Calculated properties

With r²SCAN, we obtain for MgZn3S2Te2 (C2) (+1.6% uniaxial strain along [100]) an E$_{strain}$ of 1.120 meV atom⁻¹ and a uniaxial stress σ (positive in tension) of 0.918 GPa.